Ni2AsSe2, sheet, two layers, parallel, Se over As / r2SCAN+D3(BJ) / density of states within about 0.2 eV of the Fermi energy: 0.469 states/eV per atom / interlayer binding energy E_b of the two sheets: 0.517 J/m^2
InSb2Se, ultrathin sheet, bilayer, one layer rotated by 180°, Sb directly above Se / r2SCAN+D3(BJ) / density of states within about 0.2 eV of the Fermi energy: 0.402 states/eV per atom